{"compound": "NiCuC4N4", "system": "C_N^{×} in a sheet, supercell size: 20 atoms", "method": "MS-B86bl", "total spin moment per cell [μ_B]": 1, "highest spin magnetic moment among all atomic sites [μ_B]": 0.674}
{"compound": "orthorhombic perovskite BaTiO3", "system": "Au_Ti, on 1 of 6 sublattice sites", "method": "LDA", "remark": "doubtful: the moment doesn't fit the electron count, so bands are partly filled on this k-mesh", "total spin moment per cell [μ_B]": 0.777, "highest spin magnetic moment among all atomic sites [μ_B]": 0.280}
{"compound": "Ga2S2Te", "space_group": "I4_1md", "system": "C_Ga, on 1 of 16 sublattice sites", "method": "GGA-PBEsol", "total spin moment per cell [μ_B]": 1, "highest spin magnetic moment among all atomic sites [μ_B]": 0.224}
{"compound": "Ta2VO6", "space_group": "P-31m", "system": "neutral H interstitial, 27-atom cell", "method": "TM", "remark": "doubtful: the cell isn't fully relaxed", "total spin moment per cell [μ_B]": 8, "highest spin magnetic moment among all atomic sites [μ_B]": 2.372}
{"compound": "hexagonal HgO", "system": "Co_Hg, on 1 of 12 sublattice sites", "method": "r²SCAN+rVV10", "total spin moment per cell [μ_B]": 3.001, "highest spin magnetic moment among all atomic sites [μ_B]": 2.494}
{"compound": "β-Ga2Se3", "space_group": "Cc", "system": "Mo_Ga (site 1 of 2), on 1 of 12 sublattice sites", "method": "LDA", "total spin moment per cell [μ_B]": 1, "highest spin magnetic moment among all atomic sites [μ_B]": 0.710}
{"compound": "Rb2NaTiF6", "space_group": "Fm-3m", "system": "O_F, on 1 of 24 sublattice sites", "method": "HSE", "total spin moment per cell [μ_B]": 3, "highest spin magnetic moment among all atomic sites [μ_B]": 0.774}
{"compound": "scheelite LuVO4", "system": "Ti_Lu, on 1 of 4 sublattice sites", "method": "r²SCAN+D3(BJ)", "total spin moment per cell [μ_B]": 0.999, "highest spin magnetic moment among all atomic sites [μ_B]": 0.711}
{"compound": "skippenite (Bi2Se2Te)", "space_group": "R-3m", "system": "Ru_Bi, on 1 of 14 sublattice sites", "method": "HSE", "total spin moment per cell [μ_B]": 1}
{"compound": "BeZn4S3Te2", "space_group": "R3m", "system": "Ag substituting for Zn (site 3 of 4), 25% Ag", "method": "HSE", "remark": "doubtful: a missing or small moment may come from starting with too little spin, or none", "total spin moment per cell [μ_B]": 0.000, "highest spin magnetic moment among all atomic sites [μ_B]": 0.000}
{"compound": "Sr3Sn2O7", "space_group": "Cmcm", "system": "As_O (site 1 of 4), on 1 of 28 sublattice sites", "method": "r²SCAN", "total spin moment per cell [μ_B]": 1, "highest spin magnetic moment among all atomic sites [μ_B]": 0.439}
{"compound": "YbCoIn5", "space_group": "P4/mmm", "system": "Co_i^{×}, supercell size: 28 atoms", "method": "r²SCAN", "remark": "doubtful", "total spin moment per cell [μ_B]": 2.346}